Computed values

| Crystal | Space group | Functional | Result |
|---|---|---|---|
| Ag₆ZrF₁₂ | R-3 | HSE | theoretical energy gap for one spin direction 3.83 eV |
| LiLa₄AgO₈ | Cmmm | r²SCAN | shortest Ag–O bond length 2.01 Å; shortest Li–O bond length 2.06 Å; shortest La–O bond length 2.39 Å |
| NaLi₂YAs₂ | P-3m1 | r²SCAN + SOC | spin-orbit split-off energy 0.30 eV; valence-band spin-splitting energy 0.00 meV; linear spin-splitting coefficient for holes 0.00 eV Å; conduction band spin-splitting energy 0.00 meV; CB spin-splitting coefficient α 0.00 eV Å |
| quasi-skutterudite Ca₃Ir₄Sn₁₃ | - | r²SCAN | average QTAIM atomic volume of Ca 14.3 Å3; average QTAIM atomic volume of Ir 25.1 Å3; average QTAIM atomic volume of Sn 24.8 Å3 |
| Aurivillius-phase Bi₂W₂O₉ | Pbcn | r²SCAN | splitting of the top two valence bands 0.00 eV |
| CsNiI₃ | P6₃/mmc | r²SCAN+U+rVV10 shifted to the HSE06 gap | index of refraction at 589 nm for light polarized perpendicular to the c-axis 2.20; n (E ∥ c, λ = 589 nm) 2.22 |
| NiIrSe4 | P2/m | r²SCAN+rVV10 | average Bader charge of Ni 0.47 e; average Bader charge of Ir 0.25 e; average Bader charge of Se -0.18 e |
| Sr₂Ru₂Ga₂C | C2/m | r²SCAN | principal EFG component Vzz at the Sr site -1.70 ×10²¹ V/m²; EFG asymmetry (Sr) 0.36; absolute value of eQV_zz/h at the strontium nucleus 12.5 MHz; position of the highest-frequency peak in the strontium NQR spectrum 2.06 MHz; principal EFG component Vzz at the Ru site 5.58 ×10²¹ V/m²; EFG asymmetry (Ru) 0.29 |
| Fe2NiIr | I4/mmm | r²SCAN | per-atom electron population of the occupied Fe(3d) states 6.5; occupied Fe 3d band centre relative to EF -3.60 eV; per-atom electron population of the occupied Ni(3d) states 8.8; occupied Ni 3d band centre relative to EF -2.08 eV; per-atom electron population of the occupied Ir(5d) states 8.1; occupied Ir 5d band centre relative to EF -3.58 eV |
| Mg₄RhZn | I4/mcm | r²SCAN | 400–700 nm absorption cross section per volume of a sphere in water in the small-particle limit 20 μm²/μm³; 700–1350 nm absorption cross section per volume of a sphere in water in the small-particle limit 4.3 μm²/μm³ |
| La₆YAl | P4/mmm | r²SCAN | ρλ along the worst axis 16.7 ×10⁻¹⁶ Ω m² |
| VRh₂Cu | Fm-3m | r²SCAN | imaginary part of the dielectric constant due to interband transitions at 0.5 eV 76; imaginary part of the dielectric constant due to interband transitions at 0.75 eV 64; imaginary part of the dielectric constant due to interband transitions at 1 eV 57; imaginary part of the dielectric constant due to interband transitions at 1.25 eV 52; imaginary part of the dielectric constant due to interband transitions at 1.5 eV 38; imaginary part of the dielectric constant due to interband transitions at 2 eV 50 |
| CsFeI₃ | C2/c | r²SCAN+U+rVV10 | pressure derivative of the band gap -57.9 meV/GPa; theoretical dE_g/d ln V 0.92 eV; theoretical direct band gap deformation potential ∂Eg,dir/∂ln V 0.70 eV; normalized volume derivative of the magnetic moment, (V/M)(dM/dV) 0.05; modulus of hydrostatic compression 16.0 GPa |
| V3C2As | P63/mmc | r²SCAN | average Bader charge of V 1.43 e; average Bader charge of C -1.70 e; average Bader charge of As -0.89 e |
| Ag2CuPdCl6 | P1 | r²SCAN+U+rVV10 | magnetization M 0.00 μ_B/atom |
| Ba₃LuB₉O₁₈ | P6₃/m | HSE | theoretical Eg^dir 7.47 eV; theoretical band gap with SOC 7.13 eV; theoretical min. direct gap (incl. SOC) 7.46 eV |